Calculated properties

W6 cluster adsorbed on clean TiN(100), lowest-energy isomer identified, without surface reaction by RPBE (remark: the same calculation in r2SCAN+rVV10 missed its lab check; a larger cell may hold a lower, longer shape) => energy per atom to break the cluster up completely into isolated adatoms on the surface 2.60 eV, formation energy per metal atom (reference: bulk metal) 2.28 eV, mean adsorption energy per atom relative to free atoms (positive = exothermic) 5.38 eV, fragmentation energy, N → 4 + 2 atoms, both fragments adsorbed 3.41 eV, fragmentation energy, N → 3 + 3 atoms, both fragments adsorbed 5.07 eV
Ru_2 on unpassivated Si(100) p(2×2) (buckled-dimer reconstruction), putative ground state, reactive adsorption included by rev-vdW-DF2 (remark: the same calculation in r2SCAN+rVV10 missed its lab check; it reacts with the surface, and a lower structure may well be missing) => energy per atom to break the cluster up completely into isolated adatoms on the surface 0.76 eV, formation energy per metal atom (reference: bulk metal) 1.00 eV, mean adsorption energy per atom relative to free atoms (positive = exothermic) 6.16 eV
Al_3 on the (101) face of α-cristobalite SiO₂, single silanol number 4.9 OH/nm², lowest-energy isomer identified, without surface reaction by r²SCAN+rVV10 (remark: this method missed its lab check; rests on an intact structure that is metastable against reacting with the surface) => energy per atom to break the cluster up completely into isolated adatoms on the surface 1.04 eV, detachment energy of one atom to an isolated adatom 2.00 eV, formation energy per metal atom (reference: bulk metal) 1.98 eV, mean adsorption energy per atom relative to free atoms (positive = exothermic) 1.76 eV
adsorbed Zn cluster of size n = 4 on Ru(0001), lowest-energy isomer identified, without surface reaction by RPBE (remark: the same calculation in r2SCAN+rVV10 missed its lab check; a larger cell may hold a lower, longer shape) => energy per atom to break the cluster up completely into isolated adatoms on the surface 0.01 eV, detachment energy of one atom to an isolated adatom 0.04 eV, formation energy per metal atom (reference: bulk metal) -0.50 eV, mean adsorption energy per atom relative to free atoms (positive = exothermic) 1.24 eV, fragmentation energy, N → 2 + 2 atoms, both fragments adsorbed 0.13 eV
Sn_5 cluster on monolayer MoS₂, lowest-energy isomer identified, without surface reaction by PBEsol (remark: the same calculation in r2SCAN+rVV10 missed its lab check) => energy per atom to break the cluster up completely into isolated adatoms on the surface 1.62 eV, detachment energy of one atom to an isolated adatom 2.24 eV, fragmentation energy, N → 3 + 2 atoms, both fragments adsorbed 2.43 eV
4-atom silver nucleus on the clean α-Al₂O₃(0001) surface, lowest-energy isomer identified, without surface reaction by HSE06+D3(BJ)//r²SCAN+rVV10 (remark: the same calculation in r2SCAN+rVV10 missed its lab check; the flat form isn't level) => energy per atom to break the cluster up completely into isolated adatoms on the surface 1.19 eV, mean adsorption energy per atom relative to free atoms (positive = exothermic) 1.93 eV, fragmentation energy, N → 2 + 2 atoms, both fragments adsorbed 0.73 eV
2-atom copper cluster on the (100) surface of copper, lowest-energy isomer identified, without surface reaction by r²SCAN+rVV10 (remark: this method missed its lab check) => energy per atom to break the cluster up completely into isolated adatoms on the surface 0.18 eV, detachment energy of one atom to an isolated adatom 0.37 eV, formation energy per metal atom (reference: bulk metal) 0.54 eV, mean adsorption energy per atom relative to free atoms (positive = exothermic) 3.60 eV
a 5-atom Ir cluster on bare GaN(10-10), lowest form found, unreacted with the surface by rev-vdW-DF2 (remark: the same calculation in r2SCAN+rVV10 missed its lab check; a larger cell may hold a lower, longer shape) => energy per atom to break the cluster up completely into isolated adatoms on the surface 1.65 eV, detachment energy of one atom to an isolated adatom 2.25 eV, formation energy per metal atom (reference: bulk metal) 2.10 eV, mean adsorption energy per atom relative to free atoms (positive = exothermic) 5.61 eV, fragmentation energy, N → 3 + 2 atoms, both fragments adsorbed 1.71 eV
4-atom Co cluster on θ-TaN(0001) with a full layer of NH in the sites of the next N, lowest-energy isomer identified, without surface reaction by RPBE (remark: the same calculation in r2SCAN+rVV10 missed its lab check; an idealized termination) => energy per atom to break the cluster up completely into isolated adatoms on the surface 0.45 eV, detachment energy of one atom to an isolated adatom -0.19 eV, formation energy per metal atom (reference: bulk metal) 1.91 eV, mean adsorption energy per atom relative to free atoms (positive = exothermic) 2.44 eV